Simulation summary

crystal; symmetry; functional; result
Na2TlVCl6; P1; r2SCAN+U+rVV10; "magnitude of the V spin magnetic moment with spin-orbit coupling 1.76 μB; net spin magnetic moment including spin–orbit interaction 2.00 μB per formula unit"
NiPtO4; Cmmm; r2SCAN+U; "magnitude of the Ni spin magnetic moment with spin-orbit coupling 1.43 μB; magnitude of the Pt spin magnetic moment with spin-orbit coupling 0.41 μB"
Co2Pd9Au; P4/mmm; DFT (r2SCAN); "magnitude of the Co spin magnetic moment with spin-orbit coupling 2.33 μB; net spin magnetic moment including spin–orbit interaction 6.91 μB per formula unit"
Y4CoAt5; C2/m; r2SCAN+rVV10; magnitude of the Co spin magnetic moment with spin-orbit coupling 0.87 μB
Fr3CoCl5; I4/mcm; r2SCAN+U+rVV10; "magnitude of the Co spin magnetic moment with spin-orbit coupling 2.57 μB; net spin magnetic moment including spin–orbit interaction 3.00 μB per formula unit"
MnGaAm3S7; P6_3; DFT (r2SCAN); "magnitude of the Am spin magnetic moment with spin-orbit coupling 5.75 μB; net spin magnetic moment including spin–orbit interaction 17.53 μB per formula unit"
Pb2NiCl6; P2_1/c; r2SCAN+U+rVV10; magnitude of the Ni spin magnetic moment with spin-orbit coupling 1.67 μB
ScHf2Fe; Cmcm; DFT (r2SCAN); "magnitude of the Hf spin magnetic moment with spin-orbit coupling 0.15 μB; magnitude of the Fe spin magnetic moment with spin-orbit coupling 1.68 μB"